C3≡Si• center with its central Si replaced by P near the polar-face 4H-SiC/SiO2 interface, depth 0.8 Å in the 4H-SiC, SiO2 on Si-face (0001), interface 1 by HSE06 (remark: one site in one model; one charge is only metastable; this method missed its lab check) => +2/+1 trap level above the valence band edge of 4H-SiC -0.06 eV
P42/nmc tetragonal ZrO2 containing 6.25% cerium on the metal sites, lattice-matched to the polar phase's (111) plane under -1% biaxial strain, own minimum-energy orientation, cation disorder from a single Zr30Ce2O64 SQS by r2SCAN (remark: not checked against measurements) => ε∞ (mean) 5.20
O-O dimer formed by self-trapped holes (peroxide, defect charge +2) in an amorphous oxide with cation ratio In:Ga:Zn = 5:1:3, charge +2, as a peroxide ion, with O bonded to Zn at 1.99 Å, In at 2.27 Å, In at 2.31 Å, and O bonded to Zn at 1.95 Å, In at 2.17 Å by r2SCAN (remark: a learned potential made the glass; the holes would rather be in the valence band) => bond length d(O-O) 1.527 Å, highest harmonic LVM wavenumber of the defect in a rigid host 826 cm^-1, average Bader charge of those O atoms -0.72 e
Si0.5Ge0.5(100)-(2×1), with one H on each dimer atom, etch step (*Ge)(*GeH)(*Si)SiH + H2O(g) → (*Ge)(*Si)SiH(OH) + *GeH2 (H2O breaking the Si-Ge dimer bond), one Si at the site coordinated before the step to H at 1.49 Å, Si at 2.36 Å and Ge at 2.40 and 2.45 Å, 1.22 nm² simulation cell by transition-state theory on rev-vdW-DF2//r2SCAN+rVV10 (remark: r2SCAN+rVV10 missed its lab check on barriers; one random arrangement of the alloy) => base-10 logarithm of the forward rate per unoccupied site in s⁻¹, from the gas at 1 Torr, 25 °C -12.9, base-10 logarithm of the forward rate per unoccupied site in s⁻¹, from the gas at 1 Torr, 250 °C -6.2, base-10 logarithm of the forward rate per unoccupied site in s⁻¹, from the gas at 1 Torr, 600 °C -2.5, common logarithm of the elementary-step rate constant in s⁻¹ at 25 °C, referenced to the adsorbed state -5.6
CH3CCH adsorbed on Si-terminated tetragonal MoSi2(112) by detailed balance with unit sticking on r2SCAN+rVV10//rev-vdW-DF2 (remark: the same calculation in rev-vdW-DF2 missed its lab check on binding energies) => log10(kd/s⁻¹) for desorption at 200 °C -6.0, log10(kd/s⁻¹) for desorption at 300 °C -1.8, log10(kd/s⁻¹) for desorption at 400 °C 1.1
Bi3Se4 in R-3m, r2SCAN structure by r2SCAN+SOC + Boltzmann transport with a constant mean free path (remark: the same calculation in r2SCAN missed its lab check; without dispersion, so weakly bound layers or chains may lie too far apart; so anisotropic that a polycrystal's value can lie far from the mean) => ordinary low-field Hall coefficient RH for B ∥ a at 295 K (negative for electrons) -11.4 ×10⁻¹⁰ m³/C, ordinary Hall resistivity per unit field ρH/B at 295 K for weak B along c (negative for electron-like conduction) 0.198 ×10⁻¹⁰ m³/C, directionally averaged low-field Hall coefficient R0 at T = 295 K -7.53 ×10⁻¹⁰ m³/C
YB12 (yttrium dodecaboride) in Fm-3m, r2SCAN-relaxed structure by HSE06 => ballistic conductance per unit area across the (001) plane 0.359 ×10¹⁵ S/m², ballistic conductance per unit area across the (110) plane 0.408 ×10¹⁵ S/m², ballistic conductance per unit area across the (111) plane 0.417 ×10¹⁵ S/m²
a free-standing (100) film of 6 cation layers cut from non-polar orthorhombic (Pbcn) ZrO2, indexed on a 5.0 × 5.6 × 5.2 Å cell, at -1.5% biaxial strain, bare by r2SCAN+rVV10 (remark: not checked against measurements; the Pbcn crystal isn't quite a minimum; the film left that phase as it relaxed, and what it became depends on the search) => ECN of cation layer 1 from each surface, averaged over the two sides 5.0, ECN of cation layer 2 from each surface, averaged over the two sides 6.5, ECN of cation layer 3 from each surface, averaged over the two sides 6.5